Computed values

Compound, Space group, Functional, Elastic shear modulus [GPa], Young's modulus [GPa]
triclinic GaSiO3, P1, r²SCAN+rVV10, 24, 57